DFT (PBE) gives cubic AlAs (+1.5% axial strain in the [111] direction) a hole effective mass (harmonic mean over directions) of 0.221 m_e, an E_strain of 1.979 meV atom⁻¹ and an axial stress under uniaxial loading (tensile positive) of 1.811 GPa.
DFT-LDA gives Ta5TiC6 in C2/m a DOS within ~0.4 eV of EF of 0.313 states/eV per atom.
DFT (PBEsol) predicts that TiNb2N3 in P-3m1 (lattice parameters set to HfNb2N3 values) has a DOS within ~0.2 eV of EF of 0.504 states/eV per atom.
GFN1-xTB (tight binding) predicts that Mo3SnS8 in Pmm2 (remark: doubtful: it relaxed to a cell whose proportions differ from the given one's by over 8%) has a K0 of 52 GPa.
PET-OMat-S (machine-learned potential) predicts that MoCSi in I4mm ((001) biaxial strain, ε∥ = +1.6%, ε⊥ = 0) (remark: without LO-TO splitting) has a highest-frequency Γ mode without LO–TO splitting of 468 cm^-1.
PET-MAD-S 1.6 (machine-learned potential) predicts that Ba2Bi2O2Se3 in C2/m (+0.75% axial strain in the [010] direction) has an E_strain of 0.311 meV atom⁻¹ and an axial stress under uniaxial loading (tensile positive) of 0.486 GPa.
DFT (PBEsol) predicts that Hg2Ca2AsSb in P4mm has a DOS within ~0.2 eV of EF of 0.138 states/eV per atom.
DFT (PBEsol) gives Zn4TeSe2S in P-42m an electron effective mass m* of 0.11 m_e.